Crystal	Space group	Case	Functional	Remark	Result
W2Ba3O9	No. 167	substitutional Pm on the Ba site, in the growth that favours it most	r2SCAN with HSE06 band edges	-	formation energy with the Fermi level at midgap 0.59 eV
SnIn2MgAs4	No. 121	substitutional vanadium on the Sn site	DFT-HSE06	-	(1-/0) charge transition level above the VBM 0.26 eV; (1-/0) charge transition level below the CBM 0.65 eV
MoZrCeO6	No. 102	-	r2SCAN+SOC	-	cerium orbital moment m_orb for S ∥ c -0.112 μB; zirconium orbital moment m_orb for S ∥ c 0.000 μB; molybdenum orbital moment m_orb for S ∥ c -0.085 μB; orbital magnetic moment of cerium with spins along the a axis -0.106 μB; orbital magnetic moment of zirconium with spins along the a axis -0.003 μB; orbital magnetic moment of molybdenum with spins along the a axis -0.092 μB
Ga3Au2Y2	No. 12	-	DFT-r2SCAN	-	electric field gradient (EFG) Vzz at gold nuclei -17.0 ×10²¹ V/m²; EFG asymmetry parameter η at the Au site 0.96; Au quadrupolar coupling magnitude 225 MHz; highest NQR transition frequency for Au 129 MHz
InIrCa2C	No. 123	-	DFT-r2SCAN	-	electric field gradient (EFG) Vzz at iridium nuclei -70.3 ×10²¹ V/m²; EFG asymmetry parameter η at the Ir site 0.00
alpha-quartz SiO2	No. 154	Al–C defect pair (Al(Si)–C(O))	PBE0	-	binding energy Eb (Al(Si) (q = -1) + C(O) (q = +2) -> (Al(Si)-C(O)) (q = +1), positive if bound) 2.97 eV
SrNi2Pt	R-3m	-	DFT-r2SCAN	-	electric field gradient (EFG) Vzz at platinum nuclei 11.4 ×10²¹ V/m²; EFG asymmetry parameter η at the Pt site 0.00
BaYCuTe2S	Cmcm	-	r2SCAN+SOC	The undoped crystal's own electrons and holes change the coefficient by 10 μV/K or more up to 10¹⁹ per cm³ at 900 K, and the second set's often at heavier doping and lower temperature too. Those values hang on the gap, and on giving electrons and holes the same relaxation time. r2SCAN usually makes a gap too narrow. HSE06 gives these bands a gap of 1.06 eV	S_undoped(300 K) with DOS scattering -262 μV K⁻¹